Calculated properties

With r2SCAN+rVV10, we obtain for Y3Ag [Pnma] an average volume per atom of 29 Å^3/atom.